Calculated properties

Calculations on decomposition of surface-bound CF into carbon and F adatoms on Co(0001) with optB88-vdW//rev-vdW-DF2 (remark: the same calculation in rev-vdW-DF2 missed its lab check) yield an activation barrier from the adsorbed reactant of 1.19 eV.
With RPBE//r²SCAN+rVV10, we obtain for the reaction Si2H6(g) + Cl* → SiH3* + SiH3Cl(g) (exchange with a surface group; the two bonds swap partners) at a surface Si atom that is rebonded to a step on Cl-covered Si(001)-2×1 with rebonded SB steps (4.73 nm² cell) (remark: not checked against measurements; other bonds change too; the product isn't quite the equation's) a reaction energy (from the separated reactants to the separated products) of -0.14 eV and a reaction energy (from the separated reactants to the adsorbed products, before desorption) of 2.53 eV.
Calculations on a Cl atom (bonded to P; one of 2 alike) of intact adsorbed PCl3 on bare (110) face of RuAl (θ = 1.00 nm⁻²) with r²SCAN+rVV10 (remark: at best metastable, as a reacted form is lower) yield a bond length Cl-P of 2.07 Å and a height above the adsorbate-free surface's top heavy atom of 3.5 Å.
Calculations on the reaction Cl(g) → Cl(surface) on bare Cu(111) following chlorine adsorption, 1.5 × 10¹⁴ cm⁻² Cl added (0.66 nm² supercell) with RPBE//r²SCAN+rVV10 (remark: r2SCAN+rVV10 missed its lab check) yield a mean reaction energy (from zero up to this coverage) of -2.75 eV.